Compound	Symmetry	Method	Remark	net spin moment [μB per atom]
Sc3Hf2Pb3	P63/mcm	r2SCAN	-	0.00
U-Pd-Cu compound UPd6Cu	P4/mmm	r2SCAN	-	0.00
UNiAs2	P4/nmm	r2SCAN	-	0.00
ScAl2CON	R-3m	r2SCAN	-	0.00
Ag-Zn compound Ag5Zn4	I4/mmm	r2SCAN	-	0.00
Al2VO5 (aluminum vanadium oxide)	Cmcm	r2SCAN	the magnetic order is undecided	0.12
zircon-type LuO4P	I4_1/amd	r2SCAN	-	0.00
In2Mg2S4Te	P-3m1	HSE06+D3	-	0.00